Relaxed structures from a DFT study of Mg on Si's site next to a vacancy of C in SiC (P63mc)

They can include metastable forms and reference structures, such as a clean host or a free molecule. Learned potentials proposed many of the starting structures, and made any amorphous part.

A periodic cell (C199MgSi199, charge -1, net moment 1 μB), relaxed in r2SCAN:
399
Lattice="15.3893 0 0 -7.6947 13.3275 0 0 0 20.1545" pbc="T T T"
Si -0.001 0.002 -0.001
Si 6.156 0.002 -0.001
Si 9.234 0.001 0
Si 12.31 0.001 0
Si -1.54 2.667 0
Si 7.695 2.667 0
Si 10.772 2.666 0
Si -3.078 5.33 0
Si -0.001 5.331 -0.001
Si 6.156 5.331 -0.001
Si 9.233 5.33 0
Si -4.617 7.995 0.001
Si -1.539 7.996 0
Si 1.539 7.997 -0.001
Si 4.617 7.997 -0.001
Si 7.694 7.996 0
Si -6.156 10.662 -0.001
Si -3.078 10.662 -0.001
Si 0 10.662 -0.001
Si 3.078 10.663 0
Si 6.155 10.662 -0.001
C -0.001 0.002 1.886
C 3.078 0.004 1.884
C 6.156 0.002 1.886
C 9.234 0.002 1.888
C 12.31 0.002 1.888
C -1.54 2.668 1.888
C 1.537 2.67 1.884
C 4.618 2.67 1.884
C 7.695 2.668 1.888
C 10.772 2.667 1.889
C -3.078 5.332 1.889
C -0.001 5.334 1.887
C 3.078 5.335 1.885
C 6.157 5.334 1.887
C 9.233 5.332 1.889
C -4.617 7.996 1.889
C -1.539 7.997 1.888
C 1.539 7.999 1.888
C 4.617 7.999 1.888
C 7.694 7.997 1.888
C -6.157 10.663 1.887
C -3.078 10.663 1.887
C 0.001 10.663 1.886
C 3.078 10.663 1.889
C 6.154 10.663 1.886
Si 0 1.78 2.518
Si 3.078 1.784 2.513
Si 6.155 1.78 2.518
Si 9.233 1.778 2.521
Si 12.311 1.779 2.521
Si -1.539 4.444 2.52
Si 1.539 4.447 2.516
Si 4.617 4.447 2.516
Si 7.694 4.444 2.52
Si 10.772 4.443 2.521
Si -3.078 7.109 2.519
Si 0 7.11 2.52
Si 3.078 7.111 2.519
Si 6.155 7.11 2.52
Si 9.233 7.109 2.519
Si -4.617 9.774 2.515
Si -1.538 9.775 2.516
Si 1.538 9.776 2.521
Si 4.617 9.776 2.52
Si 7.693 9.775 2.516
Si -6.156 12.443 2.516
Si -3.079 12.443 2.516
Si 0.001 12.44 2.517
Si 3.078 12.441 2.52
Si 6.154 12.44 2.517
C 0 1.78 4.409
C 3.078 1.791 4.399
C 6.155 1.78 4.409
C 9.233 1.779 4.415
C 12.311 1.779 4.415
C -1.539 4.445 4.415
C 7.694 4.445 4.415
C 10.772 4.444 4.416
C 1.538 4.452 4.407
C 4.617 4.452 4.407
C -3.078 7.109 4.414
C -0.001 7.113 4.414
C 3.078 7.114 4.414
C 6.156 7.113 4.414
C 9.233 7.109 4.414
C -4.617 9.773 4.407
C -1.537 9.775 4.408
C 1.538 9.777 4.416
C 4.617 9.777 4.416
C 7.692 9.775 4.408
C -6.155 12.444 4.407
C -3.079 12.444 4.407
C 0.002 12.44 4.407
C 3.078 12.441 4.414
C 6.153 12.44 4.407
Si 3.078 0.016 5.029
Si 6.158 0.001 5.032
Si 9.233 0.001 5.039
Si 12.312 0.001 5.039
Si 15.387 0.001 5.032
Si -1.537 2.666 5.041
Si 1.54 2.675 5.032
Si 4.616 2.675 5.032
Si 7.692 2.666 5.041
Si 10.772 2.666 5.041
Si -3.077 5.332 5.04
Si 0 5.335 5.039
Si 3.078 5.336 5.037
Si 6.155 5.335 5.039
Si 9.233 5.332 5.04
Si -4.617 7.998 5.035
Si -1.54 8.001 5.037
Si 1.538 8.001 5.04
Si 4.617 8.001 5.04
Si 7.695 8.001 5.037
Si -6.156 10.666 5.023
Si -3.078 10.666 5.023
Si -0.002 10.667 5.039
Si 3.078 10.666 5.04
Si 6.157 10.667 5.039
C 3.078 0.045 6.906
C 9.234 0.001 6.925
C 12.31 0.001 6.925
C -1.537 2.666 6.928
C 1.537 2.685 6.906
C 4.618 2.685 6.906
C 7.693 2.666 6.928
C 10.772 2.666 6.929
C -3.078 5.332 6.928
C -0.003 5.339 6.926
C 3.078 5.339 6.924
C 6.158 5.339 6.926
C 9.233 5.332 6.928
C -4.617 7.997 6.925
C -1.543 8.002 6.927
C 1.537 8.002 6.928
C 4.618 8.002 6.928
C 7.698 8.002 6.927
C -3.074 10.659 6.908
C -0.006 10.667 6.931
C 3.078 10.666 6.93
C 6.161 10.667 6.931
C 9.229 10.659 6.908
C -1.533 13.324 6.907
C 7.688 13.324 6.907
Si -4.617 11.581 7.47
Si 1.513 0.913 7.563
Si 4.642 0.913 7.563
Si 7.692 0.885 7.563
Si 10.772 0.887 7.56
Si 13.853 0.885 7.563
Si 0.003 3.559 7.561
Si 3.078 3.555 7.553
Si 6.152 3.559 7.561
Si 9.231 3.552 7.56
Si 12.313 3.552 7.56
Si -1.54 6.224 7.558
Si 1.538 6.223 7.558
Si 4.617 6.223 7.558
Si 7.695 6.224 7.558
Si 10.772 6.219 7.558
Si -3.083 8.891 7.552
Si -0.004 8.891 7.558
Si 3.078 8.889 7.559
Si 6.159 8.891 7.558
Si 9.238 8.891 7.552
Si -1.554 11.559 7.556
Si 1.535 11.554 7.559
Si 4.621 11.554 7.559
Si 7.709 11.559 7.556
C 1.399 0.958 9.379
C 4.757 0.958 9.379
C 3.078 3.554 9.446
C -3.096 8.883 9.449
C 9.252 8.883 9.449
C 7.722 0.879 9.457
C 10.772 0.884 9.455
C 13.823 0.879 9.457
C -0.01 3.579 9.454
C 6.165 3.579 9.454
C 9.234 3.553 9.454
C 12.31 3.553 9.454
C -1.547 6.231 9.454
C 1.538 6.225 9.453
C 4.618 6.225 9.453
C 7.703 6.231 9.454
C 10.772 6.213 9.455
C -0.007 8.888 9.455
C 3.078 8.887 9.454
C 6.162 8.888 9.455
C 1.527 11.549 9.455
C 4.628 11.549 9.455
C -1.599 11.554 9.455
C 7.754 11.554 9.455
Mg -4.617 13.188 9.984
Si 0.009 0.026 10.066
Si 6.146 0.026 10.066
Si 9.238 0.001 10.079
Si 12.306 0.001 10.079
Si 1.533 2.645 10.058
Si 4.623 2.645 10.058
Si -1.535 2.662 10.072
Si 7.69 2.662 10.072
Si 10.772 2.662 10.076
Si -0.004 5.338 10.076
Si 3.078 5.322 10.072
Si 6.16 5.338 10.076
Si 9.232 5.327 10.077
Si 12.312 5.327 10.077
Si -1.542 8.002 10.082
Si 1.537 7.998 10.077
Si 4.618 7.998 10.077
Si 7.697 8.002 10.082
Si 10.772 7.981 10.083
Si -6.104 10.625 10.134
Si -3.13 10.625 10.134
Si -0.027 10.661 10.082
Si 3.078 10.66 10.078
Si 6.182 10.661 10.082
C -1.538 2.662 11.966
C 1.541 2.658 11.961
C 4.614 2.658 11.961
C 7.693 2.662 11.966
C 10.772 2.662 11.966
C -3.078 5.328 11.967
C 0 5.331 11.967
C 3.078 5.328 11.963
C 6.155 5.331 11.967
C 9.233 5.328 11.967
C -1.54 7.996 11.97
C 1.538 7.997 11.966
C 4.617 7.997 11.966
C 7.696 7.996 11.97
C 10.772 7.992 11.973
C -3.079 10.653 12.007
C -0.006 10.661 11.97
C 3.078 10.661 11.967
C 6.161 10.661 11.97
C 9.234 10.653 12.007
C -7.692 13.323 11.969
C -1.542 13.323 11.969
C 1.54 13.324 11.97
C 4.615 13.324 11.97
C -4.617 13.299 12.106
Si 3.078 1.739 12.588
Si 0.008 1.77 12.592
Si 6.147 1.77 12.592
Si 9.231 1.774 12.595
Si 12.314 1.774 12.595
Si -1.536 4.437 12.594
Si 1.541 4.428 12.589
Si 4.614 4.428 12.589
Si 7.691 4.437 12.594
Si 10.772 4.438 12.595
Si -3.078 7.103 12.6
Si 0.001 7.104 12.597
Si 3.078 7.103 12.593
Si 6.155 7.104 12.597
Si 9.233 7.103 12.6
Si -4.617 9.767 12.626
Si -1.536 9.77 12.61
Si 1.537 9.774 12.595
Si 4.618 9.774 12.595
Si 7.691 9.77 12.61
Si -0.008 12.443 12.596
Si 3.078 12.439 12.599
Si 6.164 12.443 12.596
Si -6.139 12.451 12.623
Si -3.095 12.451 12.623
C 0.001 1.773 14.495
C 3.078 1.786 14.504
C 6.154 1.773 14.495
C 9.233 1.775 14.493
C 12.311 1.775 14.493
C -1.539 4.44 14.492
C 1.538 4.441 14.49
C 4.617 4.441 14.49
C 7.694 4.44 14.492
C 10.772 4.44 14.493
C -3.078 7.105 14.497
C 0 7.106 14.494
C 3.078 7.106 14.491
C 6.155 7.106 14.494
C 9.233 7.105 14.497
C -4.617 9.769 14.515
C -1.535 9.767 14.504
C 1.539 9.772 14.493
C 4.616 9.772 14.493
C 7.69 9.767 14.504
C -6.173 12.426 14.524
C -3.061 12.426 14.524
C 0.002 12.437 14.496
C 3.078 12.437 14.495
C 6.153 12.437 14.496
Si -1.536 2.661 15.113
Si 1.543 2.663 15.115
Si 4.612 2.663 15.115
Si 7.691 2.661 15.113
Si 10.772 2.662 15.114
Si -3.077 5.327 15.115
Si 0.002 5.327 15.112
Si 3.078 5.327 15.11
Si 6.153 5.327 15.112
Si 9.232 5.327 15.115
Si -1.537 7.992 15.119
Si 1.539 7.995 15.113
Si 4.616 7.995 15.113
Si 7.692 7.992 15.119
Si 10.772 7.993 15.123
Si -3.072 10.66 15.13
Si 0.002 10.662 15.118
Si 3.078 10.661 15.115
Si 6.154 10.662 15.118
Si 9.228 10.66 15.13
Si -4.617 13.325 15.106
Si -1.537 13.323 15.124
Si 1.538 13.326 15.115
Si 4.617 13.326 15.115
Si 7.692 13.323 15.124
C 6.16 0.001 17.014
C 9.234 0 17.006
C 12.311 0 17.006
C 15.385 0.001 17.014
C 1.537 2.666 17.008
C 4.619 2.666 17.008
C 7.695 2.665 17.005
C 10.772 2.665 17.005
C 13.849 2.665 17.005
C 0 5.33 17.004
C 3.078 5.33 17.003
C 6.156 5.33 17.004
C 9.233 5.329 17.006
C 12.311 5.329 17.006
C -1.539 7.993 17.009
C 1.539 7.996 17.004
C 4.616 7.996 17.004
C 7.694 7.993 17.009
C 10.772 7.992 17.012
C -3.077 10.656 17.018
C 0.001 10.661 17.008
C 3.078 10.661 17.005
C 6.154 10.661 17.008
C 9.232 10.656 17.018
C -4.617 13.326 17.007
Si 1.54 0.888 17.635
Si 4.616 0.888 17.635
Si 7.695 0.889 17.638
Si 10.772 0.888 17.635
Si 13.849 0.889 17.638
Si 0 3.552 17.635
Si 3.078 3.552 17.633
Si 6.155 3.552 17.635
Si 9.233 3.552 17.634
Si 12.311 3.552 17.634
Si -1.539 6.217 17.635
Si 1.539 6.218 17.633
Si 4.616 6.218 17.633
Si 7.694 6.217 17.635
Si 10.772 6.216 17.637
Si -3.078 8.882 17.641
Si 0 8.884 17.635
Si 3.078 8.884 17.634
Si 6.155 8.884 17.635
Si 9.233 8.882 17.641
Si -4.617 11.551 17.638
Si -1.539 11.551 17.639
Si 1.539 11.551 17.636
Si 4.616 11.551 17.636
Si 7.694 11.551 17.639
C 1.538 0.89 19.531
C 4.617 0.89 19.531
C 7.696 0.89 19.533
C 10.772 0.889 19.531
C 13.848 0.89 19.533
C -0.002 3.555 19.53
C 3.078 3.555 19.529
C 6.157 3.555 19.53
C 9.234 3.554 19.531
C 12.311 3.554 19.531
C -1.54 6.219 19.531
C 1.538 6.22 19.529
C 4.617 6.22 19.529
C 7.695 6.219 19.531
C 10.772 6.218 19.532
C -3.078 8.883 19.535
C 0 8.885 19.531
C 3.078 8.885 19.531
C 6.155 8.885 19.531
C 9.233 8.883 19.535
C -4.617 11.551 19.533
C -1.538 11.551 19.533
C 1.539 11.551 19.531
C 4.616 11.551 19.531
C 7.693 11.551 19.533
Si 3.078 0.002 20.152
Si 1.538 2.667 20.151
Si 4.617 2.667 20.151
Si 3.078 5.332 20.152
